Calculations on the reaction Al(CH3)2Cl2* → Al(CH3)2Cl* + Cl* on Al/Cu-terminated θ-CuAl2(101) with optB88-vdW//rev-vdW-DF2 (remark: the same calculation in rev-vdW-DF2 missed its lab check) yield an ETS − EIS, with the adsorbed reactant as initial state of 0.26 eV.
Calculations on N migration toward the interior of ruthenium at its stepped (10-15) surface (1.0 N atoms/nm², from its most stable site on the surface to that up to 2.15 Å deep) with r2SCAN+rVV10 + harmonic transition-state theory on rescaled rev-vdW-DF2 geometries and vibrations (remark: the same calculation in rev-vdW-DF2 missed its lab check) yield a common logarithm of the first-order rate constant (s⁻¹) at 200 °C of -6.0, a common logarithm of the first-order rate constant (s⁻¹) at 300 °C of -2.7 and a common logarithm of the first-order rate constant (s⁻¹) at 400 °C of -0.4.
Calculations on the recoil ejection of AlF from the surface of AlN(0001) carrying 3 F per 4 outermost Al (kick along the outward normal to the group AlF as a whole with ligands that it shared with its neighbours, which has 3 Al-N, 1 Al-F and 1 F-Al bonds to the surface and whose Al lies 1.69 Å below the highest atom, 1.00 nm² cell at 0 K, one trajectory after a recoil of 13.12 eV, the departing fragment being the kicked atoms with any ligands that hung on them, less any that have broken away) with r2SCAN molecular dynamics yield a magnetic moment within the departing fragment's atomic spheres at 7.43 fs of 0.00 μ_B, a magnetic moment within the departing fragment's atomic spheres at 15.93 fs of 0.00 μ_B, a magnetic moment within the departing fragment's atomic spheres at 26.05 fs of 0.00 μ_B, a magnetic moment within the departing fragment's atomic spheres at 38.9 fs of 0.00 μ_B, a magnetic moment within the departing fragment's atomic spheres at 60.97 fs of 0.19 μ_B and a magnetic moment within the departing fragment's atomic spheres at 90.71 fs of 0.27 μ_B.
Calculations on C on O's site next to Ga on Zr's site in monoclinic ZrO2 (P21/c) (in its lowest form at each charge) with r2SCAN (remark: not checked against measurements) yield an Ω_rel for q = +1 with EF at the valence-band maximum of 0.0 Å^3, a relaxation volume in charge state +1 with the Fermi level at the conduction band minimum of 0.1 Å^3, a strain derivative of the defect formation energy, dE_f/dε, for biaxial tension in the (001) plane, q = +1, EF at the VBM of -143 meV/% and a ∂E_form/∂ε for [100] uniaxial loading with free lateral relaxation, tensile strain positive, charge +1, Fermi energy at the VBM of -86 meV/%.